Computed values

- SrEu(CO3)2 (space group P3m1): r²SCAN+rVV10 (remark: the magnetic order is undecided) magnetization M 0.70 μ_B/atom